Computed values

formula; space group; system; theory; remark; result
MgTaPd6; P4/mmm; -; SevenNet-0 (machine-learned potential); -; formation energy -0.54 eV/atom
YF3; P63/mmc; -; WC; -; directional harmonic mean hole mass ⟨1/m_h*⟩⁻¹ 2.333 m_0
NbIrSi; Pnma; -; WC; doubtful: it includes the strain energy of another functional's geometry; formation energy -0.88 eV/atom
Ag2TiS2Te; Cmc21; -; HSE06; -; formation energy -0.60 eV/atom
C6Cl2Sb2S4; P21/c; -; rVV10; -; mean density of states in a window of roughly ±0.4 eV centred on E_F 0.085 states/eV per atom
AlBiS; Cmc21; biaxial ε_∥ = -1%, (001) plane; r2SCAN; -; V/N 27.2 Å³ per atom
Ba3MgTa2O9; P-3m1; at 6 GPa; HSE06; -; relative volume variation -3.727 %
TiVO4; I-4m2; -; LAK; -; "mean density of states in a window of roughly ±0.2 eV centred on E_F 0.546 states/eV per atom; spin polarization near E_F 100 %; largest on-site spin moment 1.055 μ_B"
W2Ru3Ni; Cm; biaxial ε_∥ = -1.2%, (100) plane; optPBE-vdW; -; V/N 14.2 Å³ per atom
InAlPSb; P21/m; -1% biaxial strain in the (001) plane; LDA; -; calculated E_g 0.00 eV
Zn3Ga2Se6; R3; +2% biaxial strain in the (10-10) plane; LDA; -; calculated lowest direct bandgap 0.963 eV
V2CSb; P63/mmc; lattice parameters set to Ti2CSb values; AM05; -; mean density of states in a window of roughly ±0.2 eV centred on E_F 0.964 states/eV per atom
Fe6GaSi; R-3m; -; LDA; -; calculated E_g 0.00 eV
WNi3; Pmmn; -; r2SCAN; -; V/N 11.6 Å³ per atom
SnCdSSe; P2/m; -; PBEsol; doubtful; k (589 nm) 1.816
Cr2InC; P63/mmc; -; PET-OMat-S (machine-learned potential); without LO-TO splitting; highest Γ-point phonon frequency 634 cm-1
Pt3PdFe4; P4mm; -; PBEsol; -; V/N 13.3 Å³ per atom
Mg4Co; Ibam; -; HSE06; doubtful: it includes the strain energy of another functional's geometry; formation energy 0.06 eV/atom
Rb2MnI6; Fm-3m; on the lattice of K2MnI6; r2SCAN; -; total magnetic moment per atom 0.35 μB/atom
InGa3AlSb5; Cm; uniaxial strain ∥ [1-100]: -1.5%; r2SCAN; -; "strain energy per atom 1.808 meV/atom; uniaxial stress (+ tensile, − compressive) -1.236 GPa"
CaMn2NbO6; P1; -; r²SCAN+rVV10; -; "directional harmonic mean hole mass ⟨1/m_h*⟩⁻¹ 2.140 m_0; largest on-site spin moment 4.198 μ_B"
SnSTe; Pmna; -; MACE-MPA-0 (machine-learned potential); doubtful: it includes the strain energy of another functional's geometry; ΔE vs. Aem2 order -8.417 meV/atom
Ga7AlTeSe7; P3m1; uniaxial strain ∥ [1-100]: +1%; HSE06+D3; -; V/N 26.0 Å³ per atom
GdAgS2; R-3m; -; PBEsol; -; incompressibility 77 GPa
Sc5Sb; Cmmm; lattice parameters set to Ti5Sb values; mBEEF; -; mean density of states in a window of roughly ±0.2 eV centred on E_F 1.335 states/eV per atom
CaPtP; Pmc21; -; vdW-DF-cx; -; calculated E_g 0.00 eV
LaPtPdIn2; P4/nmm; -; PET-OMat-S (machine-learned potential); -; formation energy -0.72 eV/atom
Au2Co2TeO6; C2/m; biaxial ε_∥ = +3%, (010) plane; r2SCAN; -; "maximum first-shell Te–neighbour separation r_max 1.990 Å; strain perpendicular to the (010) plane -2.055 %"
Hg4STe3; P-43m; biaxial ε_∥ = -0.75%, (001) plane; SevenNet-l3i5+D3(BJ) (machine-learned potential); -; V/N 32.7 Å³ per atom
CsMnVF6; P312; -; BEEF-vdW; -; largest on-site spin moment 4.576 μ_B
Pt2Si3; P-4c2; lattice parameters set to Co2Si3 values; PBEsol; -; mean density of states in a window of roughly ±0.4 eV centred on E_F 0.297 states/eV per atom
Cd4GeSiO8; P2/m; lattice parameters set to Cd4SnSiO8 values; SOGGA11; -; electron effective mass m* 0.19 m_0